DFT results

## orthorhombic Sn₂CSi₅ (space group Cmm2)
r²SCAN results
longest distance from Sn to its first shell of neighbours: 2.544 Å